First-principles data

formula, symmetry, functional, volume [Å³/atom]
Mg2SnPBr3, P4/mmm, SevenNet-l3i5 (machine-learned potential), 25.7
Ca2Al3As3, P4mm, PBEsol, 20.0
MgScB4, Pmmm, SevenNet-0 (machine-learned potential), 9.9
Mg3ZnTe4, R-3m, PET-OMat-S (machine-learned potential), 26.1